Calculated properties

* orthorhombic CdGeN2 (No. 29): DFT (r2SCAN) energy given off on taking up O2 5.28 eV per molecule, mass that the first step takes up as O2 15.0 %
* Ca3RuAg (Im-3): DFT (r2SCAN) formation energy 0.23 eV per atom
* orthorhombic CaNaSb (No. 62): DFT (PBE) formation energy -0.79 eV per atom
* CrRuO4 (P21/m): r2SCAN+U formation energy -1.61 eV per atom
* tetragonal Ba2InKTe4 (No. 121): DFT (PBE) volume 37.8 Å³ per atom
* trigonal H6Ni5Th (No. 156): DFT (r2SCAN) volume 8.3 Å³ per atom
* tetragonal CaH2Pd (No. 123): DFT (r2SCAN) density 5.14 g/cm³, energy above competing phases 13 meV/atom, cohesive energy 3.32 eV/atom, states at Fermi level 0.25 per eV per atom
* rhombohedral FeO3Sc (No. 160): hybrid DFT (HSE06) volume 11.2 Å³ per atom